DFT results

## scandium nitride (Fm-3m)
DFT (LDA) results
Poisson's ratio (Hill average): 0.195
longitudinal speed of sound in a polycrystal: 10.15 km/s
transverse speed of sound in a polycrystal: 6.251 km/s
elastic Debye temperature: 925.9 K
experiment: Debye temperature = 721 K

## SrPbTi2O6 (Fm-3m)
DFT-PBEsol results
Poisson's ratio (Hill average): 0.261
longitudinal speed of sound in a polycrystal: 7.008 km/s
transverse speed of sound in a polycrystal: 3.984 km/s
elastic Debye temperature: 576.4 K

## L12 Mg3Sn
DFT-PBEsol results
Poisson's ratio (Hill average): 0.266
longitudinal speed of sound in a polycrystal: 4.703 km/s
transverse speed of sound in a polycrystal: 2.655 km/s
elastic Debye temperature: 313.9 K

## LiZnP (F-43m)
DFT-PBEsol results
Poisson's ratio (Hill average): 0.190
longitudinal speed of sound in a polycrystal: 6.184 km/s
transverse speed of sound in a polycrystal: 3.827 km/s
elastic Debye temperature: 507.0 K